{"formula": "Ti₃Au₃C₂", "sg": "R3̄m", "xc": "r2SCAN meta-GGA", "calculated band gap [eV]": 0.00}
{"formula": "Si₄C₄F", "sg": "P3̄m1", "xc": "r²SCAN+rVV10", "energy of formation [eV per atom]": -0.68}
{"formula": "TaV₂Au₂C₂", "sg": "P6₃/mmc", "xc": "r2SCAN meta-GGA", "density [g/cm³]": 12.77, "cohesive energy [eV/atom]": 6.05, "states at Fermi level [per eV per atom]": 0.492}
{"formula": "MnAg₅Sb₂", "sg": "Pmm2", "case": "(0 1 2) surface plane", "xc": "r2SCAN meta-GGA", "surface energy [J/m²]": 0.53}
{"formula": "Sr₂LaAl₃Sn₂O₁₂", "sg": "I4₁/acd", "xc": "HSE06 hybrid DFT", "calculated band gap [eV]": 5.39}
{"formula": "La3GeTe2", "sg": "P-3m1", "xc": "rev-vdW-DF2", "calculated band gap [eV]": 0.00}
{"formula": "MgPd₃Te₄", "sg": "P3̄m1", "xc": "r2SCAN meta-GGA", "volume [Å³ per atom]": 22.7}
{"formula": "CuAl3O6", "sg": "R-3", "xc": "r2SCAN meta-GGA", "bulk modulus [GPa]": 240}
{"formula": "Mn₁₆Ni₄₇B", "sg": "I4/mmm", "xc": "r2SCAN meta-GGA", "shear modulus [GPa]": 95, "Young's modulus [GPa]": 244}
{"formula": "HfGe₂Si", "sg": "I4̄2d", "xc": "HSE06 hybrid DFT", "calculated band gap [eV]": 0.00}
{"formula": "LaY₂Al₅O₁₂", "sg": "I4₁/acd", "xc": "HSE06 hybrid DFT", "calculated band gap [eV]": 5.90}
{"formula": "CuGa₃TeS₄", "sg": "P1", "xc": "r2SCAN meta-GGA", "energy of formation [eV per atom]": -0.67}